compound; space group; case; method; result; experiment
CaPb3; No. 221; -; DFT-r2SCAN; "cell length a 4.921 Å; density 9.220 g/cc; mean nearest-neighbour distance 3.480 Å"; a = 4.89 Å (L1_2)
CoPt5; No. 12; under 16 GPa pressure; DFT-r2SCAN; "cell length a 8.971 Å; b-axis lattice constant 2.698 Å; unit-cell parameter c 7.646 Å; density 20.50 g/cc; mean nearest-neighbour distance 2.651 Å; average nearest-neighbor distance at the 12-coordinate Co site 2.667 Å"; -
V2Sn3Se10; P-3m1; at 8 GPa; r²SCAN+D3(BJ); "cell length a 3.605 Å; unit-cell parameter c 27.55 Å; density 6.682 g/cc; mean nearest-neighbour distance 2.580 Å; smallest first-neighbour distance of vanadium 2.501 Å; d_max from V to its first coordination shell 2.501 Å"; -
CsMoO6Te; No. 149; -; DFT-r2SCAN; "cell length a 5.346 Å; unit-cell parameter c 6.605 Å; density 4.596 g/cc; mean nearest-neighbour distance 2.083 Å"; -